First-principles data

Ni4CaSi6 [I-42m] / r²SCAN+rVV10 / volume 13.9 A^3/atom
GaZn3Mo2Ta4 [Amm2] / r2SCAN / volume 15.8 A^3/atom
Mo4Mg3CaO16 [C2] / MACE-MPA-0 (machine-learned potential) / volume 11.9 A^3/atom
Ba3Sr2Pt [Immm] / SevenNet-l3i5 (machine-learned potential) / volume 54.6 A^3/atom
Pb2Si7C [Cm] / PBEsol / volume 21.3 A^3/atom
PbHgO3 [R-3] / MACE-MPA-0 (machine-learned potential) / volume 15.0 A^3/atom
Pt8Sn [I4/mmm] / SevenNet-l3i5 (machine-learned potential) / volume 16.2 A^3/atom
Na10CuAgAs4 [P2/m] / PBEsol / volume 22.9 A^3/atom
Pd6AgZn2 [Fmmm] / SOGGA / volume 14.2 A^3/atom
Ag2CrO2 [P-3m1] / PBEsol / volume 12.7 A^3/atom
Mo3Hf [Immm] / r²SCAN+SOC / volume 16.7 A^3/atom
Pd7Fe5 [C2/m] / MEAM (force field) / volume 13.8 A^3/atom